trigonal Ru₅Re₂B₁₃ in P3m1 | DFT-r2SCAN | magnetic moment: 0.0 μB/atom